1. Ti3Mo2Pt (P4/mmm), neutral H interstitial, 24-atom cell: rev-vdW-DF2 density of states within about 0.4 eV of the Fermi level 0.912 states/eV per atom
2. Zr5S2 (C2/c): r2SCAN+SOC density of states within about 0.4 eV of the Fermi level 0.642 states/eV per atom